Computed values

GaIn₂As₃ in #119 was studied in PBE0, where its theoretical VBM–CBM gap equals 1.13 eV.
PbBrCl in Cmmm (1 + 1 superlattice) was studied in HSE, where its theoretical VBM–CBM gap equals 3.51 eV.
Within LDA, a 2D form of HfSTe (two layers, parallel, S over Te) is found to have a theoretical VBM–CBM gap of 0.00 eV.
CsRbO2 in Pmmn (1 + 1 superlattice) was studied in HSE06@PBE, where its theoretical VBM–CBM gap equals 3.51 eV.
Within LDA, ScAlO3 in Pm-3m is found to have a theoretical VBM–CBM gap of 1.42 eV.
A 2D form of molybdenum diselenide (two layers, turned 180°, Se over Mo) was studied in LDA (VWN), where its theoretical VBM–CBM gap equals 1.05 eV.
Within revPBE, BiAuBa in #194 is found to have a theoretical VBM–CBM gap of 0.00 eV.
ordered Zr₀.₅Ti₀.₅Si in #31 was studied in PW91, where its theoretical VBM–CBM gap equals 0.00 eV.
ordered Sn₀.₁₂₅Ge₀.₁₂₅Si₀.₇₅ in #156 (2 + 2 superlattice) was studied in GGA-PBEsol, where its theoretical VBM–CBM gap equals 0.00 eV.
In the lab, InGaO3 (β-Ga2O3 type, C2/m) shows a band gap of 3.3 eV (approximate). Within r²SCAN, hexagonal InGaO3 in P63/mmc is found to have a theoretical VBM–CBM gap of 2.17 eV.
A sheet of Sb2SeTe2 (two layers, parallel, Te over Se) was studied in HSE06@PBE, where its theoretical VBM–CBM gap equals 0.67 eV.
LuCsSe₂ in #166 was studied in HSE06@PBE, where its theoretical VBM–CBM gap equals 2.67 eV.